Ta2Nb2C3 (C2/m, No. 12) by RPA@r2SCAN -> heat of formation -0.71 eV atom⁻¹
Mg3Sc4Al (P4/mmm) by AM05 -> heat of formation -0.14 eV atom⁻¹
Ba2SiGeTe6 (P-1, No. 2), P-1 chemical order, 0% hetero-pairs by SevenNet-l3i5 (machine-learned potential) -> heat of formation -0.75 eV atom⁻¹
Mo3TaSe8 (P-3m1, No. 164) by TPSS (remark: doubtful: it includes the strain energy of another functional's geometry) -> heat of formation -0.51 eV atom⁻¹